r2SCAN gives RuMn3La4Si4 (P-4m2) a plasma frequency ω_p of 1.60 eV, an rms Fermi velocity ⟨v_F²⟩^(1/2) of 2.04 ×10⁵ m/s, a resistivity–mean free path product (ρλ) of 43.4 ×10⁻¹⁶ Ω m², a lowest plasma frequency ω_p of 1.57 eV, a maximum plasma frequency of 1.61 eV and a product of bulk resistivity and mean free path (ρ_0λ) along the optimal axis of 41.2 ×10⁻¹⁶ Ω m².